r²SCAN+rVV10 predicts that a neutral vacancy on the S sublattice (next to 3 W) in TaWS2Se2 (R3m) (vs. pure elements, 24 atoms/cell) has an E_f of 4.02 eV.
DFT-PBEsol predicts that neutral O in an interstitial position in In5AlN5As (P1) (vs. pure elements, 24 atoms/cell) has an E_f of -0.53 eV.
r²SCAN+D3(BJ)-ATM gives a neutral Zn-on-Te antisite (site 5 of 5) in Mg2Zn4SeTe5 (P3m1) (vs. pure elements, 36 atoms/cell) an E_f of 4.14 eV.
MACE-MPA-0 (machine-learned potential) predicts that a neutral vacancy on the O sublattice (site 1 of 9) in GaAlO3 (Cm) (vs. pure elements, 30 atoms/cell) has an E_f of 5.16 eV.
DFT-PBEsol gives a neutral Cs vacancy (8-fold site) in Cs4SrSn3Se9 (R3) (34-atom cell, from the pure elements) an E_f of 3.46 eV.
DFT-r2SCAN predicts that neutral Cu in an interstitial position in beryllium diphosphide (P2_1/c) (Be-rich limit, 24-atom supercell) has an E_f of 1.81 eV.
SevenNet-l3i5 (machine-learned potential) predicts that a neutral Se vacancy (site 3 of 8) in Cd5Zn3Se8 (P3m1) (48-atom cell, from the pure elements) has an E_f of 2.83 eV.
r²SCAN+D3(BJ) predicts that neutral Cu in an interstitial position in ScBi3Sb2Te9 (P3m1) (vs. pure elements, 45 atoms/cell) has an E_f of 0.82 eV.
PET-MAD-S 1.6 (machine-learned potential) predicts that a neutral Ta vacancy (next to 7 Al, 5 Cu and 4 Ta) in Ta3WCu4Al4 (Cm) (36-atom cell, from the pure elements) has an E_f of 2.97 eV.
PET-OMat-S (machine-learned potential) predicts that a neutral vacancy on the W sublattice (next to 1 S and 5 Se) in TaW3S3Se5 (Pm) (vs. pure elements, 24 atoms/cell) (remark: doubtful: it includes the strain energy of another functional's geometry) has an E_f of 4.73 eV.
r²SCAN+D3(BJ) gives a neutral Zr self-interstitial in ZrSnS3Se (Pmn2_1) (vs. pure elements, 24 atoms/cell) an E_f of -3.74 eV.
DFT-r2SCAN predicts that a neutral vacancy on the Mg sublattice (site 1 of 3) in Mg3Ga2O6 (R3m) (vs. pure elements, 33 atoms/cell) has an E_f of 9.47 eV.
MS-B86bl gives a neutral Sc vacancy (site 1 of 2) in Sc4GaC2Bi (P-6m2) (32-atom cell, from the pure elements) (remark: doubtful: it includes the strain energy of another functional's geometry) an E_f of 4.77 eV.
r²SCAN+D3(BJ)-ATM gives a neutral vacancy on the Pt sublattice in Ta3Pt (Pm-3n) (Ta-rich limit, 32-atom supercell) (remark: doubtful: it includes the strain energy of another functional's geometry) an E_f of 3.49 eV.
DFT-PBEsol gives a neutral Ir-on-Zn antisite (next to 4 Ir and 8 Zn) in IrAu2Zn5 (C2/m) (vs. pure elements, 32 atoms/cell) an E_f of -0.11 eV.
optB88-vdW predicts that a neutral vacancy on the Rh sublattice in ScRh2NiB (P4/mmm) (vs. pure elements, 30 atoms/cell) (remark: doubtful: it includes the strain energy of another functional's geometry) has an E_f of 1.49 eV.